Computed values

| formula | system | functional | remark | BE(C 1s) relative to the Fermi edge with single-line experimental calibration [eV] |
|---|---|---|---|---|
| Ru(0001), with a quarter layer of O in hcp hollows (2×2) | C atom (in CH3ClSi; bonded to 3 H and Si) of reacted SiMeCl3 (split into CH3ClSi (on O and Ru) and 2 × Cl (on Ru)), coverage 0.99 per nm² | r2SCAN ΔSCF on r2SCAN+rVV10 geometries | its lab check passed, but had no case like this; other products may be lower | 283.72 |
| clean Pt(111) | C atom (in CH3; bonded to 3 H, and to Pt of the surface) of reacted SiMe3(NHSiMe3) (split into C5H16NSi2 (on Pt) and CH3 (on Pt)), 0.94 nm⁻² coverage | PBEsol ΔSCF on r2SCAN+rVV10 geometries | its lab check passed, but had no case like this; other products may be lower | 283.31 |